Simulation summary

| compound | symmetry | method | result |
|---|---|---|---|
| Ti4Ir5Ga | P4/mmm | DFT-r2SCAN | worst-axis ρ0λ 10.0 ×10⁻¹⁶ Ω m² |
| LaNiO3 | I4/mcm | r²SCAN+U | worst-axis ρ0λ 36.7 ×10⁻¹⁶ Ω m²; current spin polarization 100 % |